Calculated properties

| crystal | space group | case | method | remark | result |
|---|---|---|---|---|---|
| initially adsorbate-free p(2×2) asymmetric-dimer Si(100) slab with Cl added at an areal density of 10.2 nm⁻² | - | one impact of a neutral 15 eV Ar atom, normal incidence, aim point 0.1 Å from the highest-lying Si, line–atom distances 1.85 Å (Cl, 1.0 Å above top) and 0.10 Å (Si, at top), 0 K slab, depth = distance below the highest host atom, negative when above | r2SCAN molecular dynamics | one trajectory, not a mean | distance from the projectile to its nearest atom (at 70.7 fs) 2.70 Å; distance from the projectile to its nearest atom (at 94.7 fs) 3.35 Å; distance from the projectile to its nearest atom (at 118.7 fs) 4.28 Å |
| I transfer to the surface (MoI₄* → MoI₃* + I*) on the Si-terminated Mo₃Si(110) slab with a preadsorbed Cl layer of 7.4 atoms nm⁻² | - | 1.35 nm² of surface per periodic cell | rev-vdW-DF2 | this method missed its lab check on clean surfaces' barriers; the layer rearranges into a higher form than its reference, and a lower one may exist; it binds differently on the clean surface | energy of the transition state less that on the clean surface, both relative to the gas 2.98 eV |
| a-In–Ga–Zn–O with cation ratio In:Ga:Zn = 1:2:1 | - | O atom (bonded to 1 In, 2 Ga and 1 Zn at 1.88 to 2.46 Å), melt-quench model no. 5, without defects | HSE06 on r2SCAN geometries | such values missed their lab check; a learned potential made the glass | quadrupole coupling C_Q of ¹⁷O -2.23 MHz |
| bare Re(0001) | - | ordered monolayer of the carboxylic acid C7H6O2 (R-COOH → RCOO* + ½ H2, R = phenyl), 4.36 molecules per nm², 2 per cell | optB88-vdW on rev-vdW-DF2 geometries | this kind of calculation missed its lab check; such changes were mostly too negative; noisy by about 0.05 eV; a ring has leant over, and binds through its carbons | change in work function on coating -1.41 eV |
| CuAl₂ (copper dialuminide) | I4/mcm, no. 140 | Cl randomly substituted for Al, 6.2 defects per 100 lattice sites, i.e. 9% of the Al sublattice, static lattice, directionally averaged | r2SCAN + Kubo-Greenwood on PBEsol geometries | the lattice partly rebuilt itself on relaxing | residual resistivity 67.1 μΩ cm; residual resistivity per defect concentration 11 μΩ cm per % of sites |
| gas-phase formation of Rh(CH₃S)F₅ and HF from RhF₆ and CH₃SH by protonolysis | - | - | ωB97X-D3(BJ) | - | Rh-F distance (reacting bond in the first reactant) 1.81 Å; Rh-F Mayer bond order (reacting bond in the first reactant) 0.90; Hirshfeld charge on the Rh in the first reactant 1.05 e; H-S distance (reacting bond in the second reactant) 1.34 Å; H-S Mayer bond order (reacting bond in the second reactant) 0.98 |
| 4H-silicon carbide | - | Ca-for-C substitution, 4H, C(h) site, q = +2, Ca off-center, no phonon–carrier scattering, orientational average | PBEsol (partly with r2SCAN force constants) + T-matrix and Boltzmann transport | the same calculation in r2SCAN missed its lab check on dopants that give free carriers; the defect's scattering is probably a little low; may not be converged in the phonon mesh; rough, as it's largely extrapolated to long waves; rough, as its electronic state depends on the k-points | lattice thermal conductivity at 300 K (1e21 defects/cm³) 50.7 W/(m K) |
| wurtzite gallium nitride | - | complex formed by a Mn-for-Ga substitution and a Cd-for-Ga substitution, charge -1, spin 2, about Cs symmetry, nucleus: N with 1 Mn at 1.87 Å, 2 Ga at 1.90 Å and 1 Cd at 2.22 Å, 1.87 Å from the atom with the most spin | r2SCAN on HSE06 geometries | the sign means little, as η is near 1 | quadrupole coupling eQVzz/h of ¹⁴N 1.15 MHz |
| a-In-Ga-O (cation ratio In:Ga = 1:2) | - | O atom (bonded to 1 In and 2 Ga at 1.87 to 2.14 Å), melt-quench model no. 8, without defects | HSE06 on r2SCAN geometries | such values missed their lab check; a learned potential made the glass | quadrupole coupling C_Q of ¹⁷O 2.96 MHz |
| amorphous In-Ga-Zn oxide (In:Ga:Zn = 2:3:1) | - | 102 O atoms, defect-free, quenched sample 6 | r2SCAN | such values missed their lab check; a learned potential made the glass | mean size of the quadrupole coupling C_Q of ¹⁷O (over all) 4.10 MHz; mean size of the quadrupole coupling C_Q of ¹⁷O (over the 68 bonded to 3 metals) 4.87 MHz; mean size of the quadrupole coupling C_Q of ¹⁷O (over the 33 bonded to 4 metals) 2.44 MHz |
| gaseous GaMeBr | - | name: bromo(methyl)gallium | binary-encounter-Bethe (BEB) theory on G0W0 levels//ωB97X-D3(BJ) | not checked against measurements | total electron-impact ionization cross section at 10 eV 0.248 Å²; total electron-impact ionization cross section at 12 eV 1.04 Å²; total electron-impact ionization cross section at 15 eV 2.64 Å²; total electron-impact ionization cross section at 20 eV 5.35 Å²; total electron-impact ionization cross section at 30 eV 8.56 Å²; total electron-impact ionization cross section at 50 eV 10.8 Å² |
| AlN(0001) surface with three F atoms per four surface Al atoms | - | surface Al atom (bonded to 3 N, and to C of the adsorbate; 1.7 Å below the adsorbate-free surface's top heavy atom) beside intact adsorbed InMe3, areal coverage of 1.00 per square nanometer | r2SCAN ΔSCF on r2SCAN+rVV10 geometries | its lab check passed, but had no case like this; the slab has an unscreened polarization field; partly dissociated, with a bond stretched by over 18%; the slab's own field lowers the top's lines by roughly 0.55 eV against the substrate's; its calibration, in a metal, may not carry over; at best metastable, as a reacted form is lower; a bond of the surface opens | core-level Al 2p3/2 binding energy (from the vacuum level of the adsorbate-free surface, calibrated to one measured line) 79.34 eV |
| monoclinic HfO2 | P21/c | In on Hf's site next to Sc on Hf's site, charge -1, spin 1/2, about C1 symmetry, nucleus: Sc with 7 O at 2.09 to 2.26 Å, part of the defect, 2.1 Å from the atom with the most spin | HSE06 | transition-metal guests' couplings missed their lab check; a lower, rearranged state exists | principal ⁴⁵Sc hyperfine value (smallest in size) -14.6 MHz; principal ⁴⁵Sc hyperfine value (middle in size) -15.8 MHz; principal ⁴⁵Sc hyperfine value (largest in size) -17.2 MHz; core-polarization part of the isotropic ⁴⁵Sc hyperfine coupling 1.96 MHz |
| a-In-Zn-O (cation ratio In:Zn = 2:1) | - | Zn atom (bonded to 4 O; 2.94 Å from the defect) at an O vacancy with one H 3.8 Å away (charge -1; as H on metal; the missing O was bonded to 3 In and 1 Zn; the metals nearest to the vacant site are Zn at 1.8 Å, In at 1.8 Å, In at 2.2 Å, Zn at 2.9 Å and In at 3.2 Å) | LAK on r2SCAN geometries | such values missed their lab check; a learned potential made the glass; it may ionize in a larger cell; metals trap two of the electrons, and in HSE06 such forms are almost never as stable as charge +1 | quadrupole coupling C_Q of ⁶⁷Zn 22.0 MHz |
| a-Al₂O₃ (7.2 OH/nm²) | - | N atom (bonded to 2 C and Zr) of intact adsorbed ZrCp(NMe2)3, areal coverage of 0.45 per square nanometer | HSE06 ΔSCF on r2SCAN+rVV10 geometries | its lab check passed, but had no case like this; one small patch, and a learned potential made the glass; the surface is metastable, as it has a lower form; at best metastable, as a reacted form is lower; a bond of the surface opens | core-level N 1s binding energy (from the vacuum level of the adsorbate-free surface, calibrated to one measured line) 403.47 eV |
| breakdown of CHC already adsorbed on Al/Co-terminated CoAl(110) into CH* and adsorbed C | - | - | harmonic transition-state theory on r2SCAN+rVV10//rev-vdW-DF2 | the same calculation in rev-vdW-DF2 missed its lab check on barriers; the slab's lower magnetic state isn't used | log10 of the backward rate constant in s⁻¹ (300 °C, per site at unit coverages) -2.1 |
| α-quartz silica | P3₂21, no. 154 | complex formed by a Zr-for-Si substitution and a B-for-Si substitution, energetically preferred configuration in each charge state | DD-r2SCAN | not checked against measurements | lowest principal value of the elastic dipole (positive if it expands the crystal) (charge -1, Fermi level at the valence band top) -3.5 eV; middle principal value of the elastic dipole (positive if it expands the crystal) (charge -1, Fermi level at the valence band top) 0.6 eV; highest principal value of the elastic dipole (positive if it expands the crystal) (charge -1, Fermi level at the valence band top) 8.4 eV |
| bare Mo(110) | - | band of the C-H stretch of CH3 bonded to Mo and Si (the lower in wavenumber of 2 such; 2 modes per cell) at the reacting site after the step SiMe3(NMe2) → SiMe3* + NMe2*, 1.1 nm² cell | PBEsol | the product may have lower forms | mean length of the stretching bonds 1.151 Å |
| Ga₂O₃ with an amorphous structure | - | O atom (bonded to 3 Ga; 2.46 Å from the defect) at an O vacancy with one H 2.9 Å away (charge -1; as H on metal; the missing O was bonded to 3 Ga; the metals nearest to the vacant site are Ga at 1.3 Å, Ga at 1.6 Å, Ga at 2.6 Å, Ga at 3.5 Å and Ga at 3.5 Å) | HSE06 on r2SCAN geometries | such values missed their lab check; a learned potential made the glass; metals trap two of the electrons | quadrupole coupling C_Q of ¹⁷O 4.59 MHz |
| a-InGaZnO₄ (6.9 OH/nm²) | - | surface O atom (bonded to H and Ga, and to In of the adsorbate; donating an H bond to O; 1.5 Å below the adsorbate-free surface's top heavy atom) beside intact adsorbed In(NMe2)3, areal coverage of 0.86 per square nanometer | r2SCAN ΔSCF on r2SCAN+rVV10 geometries | its lab check passed, but had no case like this; one small patch, and a learned potential made the glass; the surface is metastable, as it has a lower form | core-level O 1s binding energy (from the vacuum level of the adsorbate-free surface, calibrated to one measured line) 536.15 eV; core-level O 1s binding-energy shift (relative to the substrate's own line) 1.60 eV; initial-state part of the O 1s shift (relative to the substrate's own line) 0.69 eV; final-state (screening) part of the O 1s shift (relative to the substrate's own line) 0.91 eV |
| mixed-dimer (2×4) reconstruction of otherwise bare InP(001) | - | reaction C(CH3)3* → H* + CH2C(CH3)2(g) (β-hydride elimination; the group's β H atom goes to a surface P atom that is bonded to its site) at the two atoms of one dimer (In-C(CH3)3 and bare P), cell cross-section 2.77 nm² parallel to the surface | transition-state theory on r2SCAN+rVV10 | not checked against measurements | log10 of the rate constant of crossing the barrier in s⁻¹ (400 °C) 5.2; log10 of the rate constant of crossing the barrier in s⁻¹ (550 °C) 6.6; log10 of the rate constant of crossing the barrier in s⁻¹ (700 °C) 7.6 |
| InSb:Mg (F-43m, N_Mg = 2.3×10²⁰ cm⁻³, 1.56% of In sites) | - | neutral dopants in a periodic supercell, lattice constants fixed at the undoped r2SCAN+rVV10 values, without SOC | TASK on r2SCAN geometries | the same calculation in HSE06 missed its lab check | rise of the absorption edge (undoped host with as many holes in rigid bands) 0.271 eV; optical effective mass (undoped host with as many holes in rigid bands) 0.352 m_e; unscreened plasma energy (undoped host with as many holes in rigid bands) 0.939 eV |
| dissociation of SiH₃CH₃* into SiH₂CH₃* and H* on the Si-terminated C54 TiSi₂(111) surface precovered with 10.3 Cl atoms/nm² | - | 1.36 nm² of surface per periodic cell | RPBE//rev-vdW-DF2 | the layer has a lower arrangement that the search missed; the barrier may be too high, as the path starts above the reactants' lowest state; the surface itself rearranges; counts from the reactant's rearranged layer; the top may be too high, as its layer is in a higher form than the reactant's; may include a further rebuilding of the surface; it binds differently on the clean surface; the clean surface's value is doubtful | energy of the transition state less that on the clean surface, both relative to the gas 2.13 eV |
| hafnon (hafnium silicate) | - | complex formed by a N-for-O substitution and a La-for-Hf substitution, energetically preferred configuration in each charge state | HSE06 | the pair may not be bound; the supercell may bias an open shell's anisotropy; not checked against measurements | transition level above the valence band top at a hydrostatic volume change of -1.5% (0/-1) 2.084 eV; transition level above the valence band top at a hydrostatic volume change of +1.5% (0/-1) 2.079 eV; transition level above the valence band top at -2% biaxial strain in the (001) plane (0/-1) 2.055 eV; transition level above the valence band top at +2% biaxial strain in the (001) plane (0/-1) 2.097 eV; transition level above the valence band top at -1% strain under uniaxial stress along [100] in the most favourable orientation (0/-1) 2.090 eV; transition level above the valence band top at +1% strain under uniaxial stress along [100] in the most favourable orientation (0/-1) 2.102 eV |